With r2SCAN+SOC, we obtain for the (11-20) surface of CaLaRh4In2 in P-6m2 (11.3 Å film) an electronic density of states near the Fermi level (within about 0.2 eV) of 0.682 states/eV per atom. With HSE06+D3(BJ), we obtain for a freestanding sheet of Sn3TaSSe7 in Pm, #6 (1-layer) an electronic density of states near the Fermi level (within about 0.2 eV) of 0.114 states/eV per atom. With hybrid DFT (HSE06), we obtain for the (001) surface of MgAg8Sn2 in C2/m (12.7 Å film) an electronic density of states near the Fermi level (within about 0.2 eV) of 0.293 states/eV per atom. With hybrid DFT (HSE06), we obtain for the (100) face of VTiAs in P4/nmm, #129 (5.3 Å thick) an electronic density of states near the Fermi level (within about 0.2 eV) of 0.429 states/eV per atom. Calculations on the (100) surface of Ir2PdSi2 in P4/mbm (17.5 Å film) with HSEsol+SOC yield an electronic density of states near the Fermi level (within about 0.2 eV) of 0.321 states/eV per atom. With r2SCAN+SOC, we obtain for the (100) surface of IrB in P4/nmm (12.8 Å film) an electronic density of states near the Fermi level (within about 0.2 eV) of 0.385 states/eV per atom. With DFT (r2SCAN), we obtain for the (100) face of CuPtSrAs2 in P4/nmm, #129 (4.3 Å thick) (remark: doubtful) an electronic density of states near the Fermi level (within about 0.2 eV) of 0.350 states/eV per atom. Calculations on the (100) face of ZnCu2Au in I-4m2, #119 (5.6 Å thick) with optB88-vdW yield an electronic density of states near the Fermi level (within about 0.2 eV) of 0.330 states/eV per atom. With v2-sregTM, we obtain for a slab cut parallel to the (010) plane of SnBa3Cl2 (thickness ≈ 10 Å, indices referred to the ordered cell, Pb substituted for the outermost Ba) an electronic density of states near the Fermi level (within about 0.2 eV) of 0.302 states/eV per atom. Calculations on the (100) face of Au3Zr in Pmmn, #59 (12.0 Å thick) with DFT (r2SCAN) yield an electronic density of states near the Fermi level (within about 0.2 eV) of 0.583 states/eV per atom. With hybrid DFT (HSE06), we obtain for the (100) face of Rh2LaP2 in P4/nmm, #129 (6.2 Å thick) an electronic density of states near the Fermi level (within about 0.2 eV) of 0.336 states/eV per atom. With DFT-PBEsol, we obtain for the (100) face of NiBaSi in P4/nmm, #129 (8.0 Å thick) an electronic density of states near the Fermi level (within about 0.2 eV) of 0.749 states/eV per atom.